a substitutional Ru impurity at a lattice site 0.7 Å beneath the (111) surface of Mo was studied in rev-vdW-DF2, where its height of Ru above the clean surface's top atoms equals -0.85 Å, its displacement of Ru from the lattice site equals 0.12 Å, its distance from Ru to the nearest Mo equals 2.56 Å, its Bader charge of Ru equals -0.82 e and its largest displacement of a host atom equals 0.06 Å.